First-principles data

The reaction O-H* + AlMe3 → O-AlMe2* + CH4 (AlMe3 = trimethylaluminium) on a-HfO<sub>2</sub> with a surface OH coverage of 6.7 per nm² (1.19 nm² cell) was studied in r2SCAN+rVV10 (remark: one patch of a glass that a learned potential made), where its q<sub>B</sub>(reacting H, TS) from Bader charge analysis equals 0.47 e, its q<sub>B</sub>(reacting Al, TS) from Bader charge analysis equals 2.44 e and its q<sub>B</sub>(reacting C, TS) from Bader charge analysis equals -0.62 e.
The reaction O-H* + HfCp(OMe)3 → O-Hf(C5H5)(OMe)2* + MeOH (HfCp(OMe)3 = (cyclopentadienyl)trimethoxohafnium) on a-Al<sub>2</sub>O<sub>3</sub> with a surface OH coverage of 7.2 per nm² (1.11 nm² cell) was studied in r2SCAN+rVV10 (remark: one patch of a glass that a learned potential made; the slab has a lower form), where its q<sub>B</sub>(reacting H, TS) from Bader charge analysis equals 0.63 e and its q<sub>B</sub>(reacting Hf, TS) from Bader charge analysis equals 2.55 e.
The reaction O-H* + MoO2Br2 → O-MoO2Br* + HBr on a-SiO<sub>2</sub> with a surface OH coverage of 4.1 per nm² (1.45 nm² cell) was studied in r2SCAN+rVV10 (remark: one patch of a glass that a learned potential made; the slab has a lower form), where its q<sub>B</sub>(reacting H, TS) from Bader charge analysis equals 0.53 e, its q<sub>B</sub>(reacting Mo, TS) from Bader charge analysis equals 2.53 e and its q<sub>B</sub>(reacting Br, TS) from Bader charge analysis equals -0.61 e.
Within r2SCAN+rVV10, the reaction O-H* + AlMe2Cl → O-AlMeCl* + CH4 (first ligand exchange) on OH-terminated amorphous Ta<sub>2</sub>O<sub>5</sub> (4.7 OH/nm²) (1.27 nm² cell) (remark: one patch of a glass that a learned potential made) is found to have a net charge of the reacting H atom from Bader analysis of the transition state of 0.48 e, a net charge of the reacting Al atom from Bader analysis of the transition state of 2.46 e and a net charge of the reacting C atom from Bader analysis of the transition state of -0.69 e.
Within r2SCAN+rVV10, the reaction [C6H5N]H* + Mo(NtBu)2(NMe2)2 → [C6H5N]Mo(NtBu)2(NMe2)* + HNMe2 (Mo(NtBu)2(NMe2)2 = bis(tert-butylimido)bis(dimethylamido)molybdenum) at a full inhibitor layer of aniline (bound by aniline → C6H6N* + ½ H2; 4.5 per nm²), less one molecule per cell, on bare TiN(100) (1.78 nm² cell) (remark: an unconfirmed saddle) is found to have a q<sub>B</sub>(reacting H, TS) from Bader charge analysis of 0.48 e and a q<sub>B</sub>(reacting Mo, TS) from Bader charge analysis of 2.23 e.
Within r2SCAN+rVV10, the reaction C4H7O* + H2O → butanal + OH* at a full inhibitor layer of butanal (bound by butanal → C4H7O* + ½ H2; 4.0 per nm²) on clean (110) facet of W (1.48 nm² cell) is found to have a q<sub>B</sub>(reacting H, TS) from Bader charge analysis of 0.47 e.
The reaction [C5H6O2]H* + HfCp(OMe)3 → [C5H6O2]Hf(C5H5)(OMe)2* + MeOH (HfCp(OMe)3 = (cyclopentadienyl)trimethoxohafnium) at a full inhibitor layer of acetylacetone (enol) (bound by Hacac → C5H7O2* + ½ H2; 2.5 per nm²) on clean (0001) facet of Ru (1.57 nm² cell) was studied in r2SCAN+rVV10, where its q<sub>B</sub>(reacting H, TS) from Bader charge analysis equals 0.65 e and its q<sub>B</sub>(reacting Hf, TS) from Bader charge analysis equals 2.56 e.
The reaction OH* + BuPO3H2 → O2P(OH)Bu* + H2O (BuPO3H2 = butylphosphonic acid) on Cu<sub>2</sub>O(100) slab with 5.6 bridge-bonded OH per nm² (native Cu oxide model) (1.43 nm² cell) was studied in r2SCAN+rVV10, where its q<sub>B</sub>(reacting H, TS) from Bader charge analysis equals 0.65 e.
Within r2SCAN+rVV10, the reaction C2H5* → H* + C2H4(g) (β-hydride elimination; the group's β H atom goes to a surface Ga atom that is two bonds from its site) at two bonded surface atoms (Ga-C2H5 and bare As) on otherwise clean GaAs(111)A-2×2 (1.66 nm² cell) is found to have a net charge of the reacting H atom from Bader analysis of the transition state of -0.29 e.
The reaction CH3* + H* → CH4(g) (recombinative desorption) at two neighbouring top atoms (Ga-CH3 and Ga-H) on strained H/GaN(0001) (ε<sub>∥</sub> = +1.5%, H-covered away from the active site) (H on three top atoms in four, 1.08 nm² cell) was studied in r2SCAN+rVV10, where its net charge of the reacting H atom from Bader analysis of the transition state equals 0.08 e and its net charge of the reacting C atom from Bader analysis of the transition state equals -0.43 e.
The reaction O-H* + Ti(NMe2)4 → O-Ti(NMe2)3* + HNMe2 (first ligand exchange) on hydroxylated monoclinic-phase ZrO<sub>2</sub> (-111), bridging OH site density 4.5 per nm² (1.33 nm² cell) was studied in r2SCAN+rVV10, where its net charge of the reacting H atom from Bader analysis of the transition state equals 0.56 e, its net charge of the reacting Ti atom from Bader analysis of the transition state equals 2.12 e and its net charge of the reacting N atom from Bader analysis of the transition state equals -1.18 e.
Within r2SCAN+rVV10, the reaction [C4H9O3P]H* + Ru(EtCp)2 → [C4H9O3P]Ru(EtCp)* + EtCpH (Ru(EtCp)2 = bis(ethylcyclopentadienyl)ruthenium) at a full inhibitor layer of butylphosphonic acid (bound by BuPO3H2 + OH* → PC4H10O3* + H2O; 3.4 per nm²) on a-TiO<sub>2</sub> with a surface OH coverage of 4.1 per nm² (1.46 nm² cell) (remark: one patch of a glass that a learned potential made) is found to have a q<sub>B</sub>(reacting H, TS) from Bader charge analysis of 0.48 e, a q<sub>B</sub>(reacting Ru, TS) from Bader charge analysis of 0.82 e and a q<sub>B</sub>(reacting C, TS) from Bader charge analysis of -0.21 e.
Within r2SCAN+rVV10, the reaction SiH2Cl2(g) + H* → SiH2Cl* + HCl(g) (exchange with a surface group; the two bonds swap partners) at a surface Si atom at a step's edge on stepped H-terminated 4H-SiC(000-1) surface with bilayer-high steps (2.62 nm² cell) is found to have a net charge of the reacting H atom from Bader analysis of the transition state of -0.12 e and a net charge of the reacting Cl atom from Bader analysis of the transition state of -0.53 e.
The reaction N-H* + Hf(NMe2)4 → N-Hf(NMe2)3* + HNMe2 (Hf(NMe2)4 = tetrakis(dimethylamido)hafnium) at a full inhibitor layer of bis(dimethylamino)dimethylsilane (bound by SiMe2(NMe2)2 + H* → SiC4H12N* + C2H7N; 2.0 per nm²), less one molecule per cell, on β-Si<sub>3</sub>N<sub>4</sub>(0001) with 6.0 × 10¹⁴ cm⁻² OH and 6.0 × 10¹⁴ cm⁻² NH (1.50 nm² cell) was studied in r2SCAN+rVV10 (remark: an unconfirmed saddle; other bonds change too; the slab has a lower form), where its q<sub>B</sub>(reacting H, TS) from Bader charge analysis equals 0.49 e and its q<sub>B</sub>(reacting Hf, TS) from Bader charge analysis equals 2.53 e.
Within r2SCAN+rVV10, the reaction O-H* + MoCl5 → O-MoCl4* + HCl on amorphous WO<sub>3</sub> with 4.1 OH/nm² (model of the native oxide on W) (1.46 nm² cell) (remark: one patch of a glass that a learned potential made) is found to have a q<sub>B</sub>(reacting H, TS) from Bader charge analysis of 0.38 e, a q<sub>B</sub>(reacting Mo, TS) from Bader charge analysis of 2.18 e and a q<sub>B</sub>(reacting Cl, TS) from Bader charge analysis of -0.36 e.
Within r2SCAN+rVV10, the reaction O-H* + SnMe(NMe2)3 → O-SnMe(NMe2)2* + HNMe2 (first ligand exchange) on hydroxylated (010) surface of β-Ga<sub>2</sub>O<sub>3</sub> with terminal and bridging OH densities of 5.8 and 5.8 nm⁻², respectively (1.37 nm² cell) is found to have a net charge of the reacting H atom from Bader analysis of the transition state of 0.60 e, a net charge of the reacting Sn atom from Bader analysis of the transition state of 2.16 e and a net charge of the reacting N atom from Bader analysis of the transition state of -1.15 e.